First-principles data

Crystal & Symmetry & Theory & Phonon energy below which half of the resistivity at 77 K lies [meV] \\
\hline
Sr₄GaSi₃ & Pmm2, no. 25 & r2SCAN meta-GGA & 12 \\
TaIrGa & P6̄2m, no. 189 & r2SCAN meta-GGA & 14 \\
Zr2IrSi2 & P4/mbm & r2SCAN meta-GGA & 16 \\
Ta₂CrB₂ & P4/mbm, no. 127 & PBEsol + SOC & 19 \\